Calculated properties

rhombohedral SrCaScRuO6 [R3, No. 146] / HSE03 / highest spin moment of any atom: 2.166 μB